DFT results

formula & system & method & new Si-F bond length in the product [Å] & new O-S bond length in the product [Å] \\
\hline
α-cristobalite SiO2(101) with 4.9 single silanols per nm² & etch step (*O)2SiF2 + SF4(g) → (*O)SiF3 + *OSF3 (SF4 breaking the Si-O back bond; once the site has reacted with 1 HF), 1.63 nm² cell & r2SCAN+rVV10 & 1.57 & 1.72 \\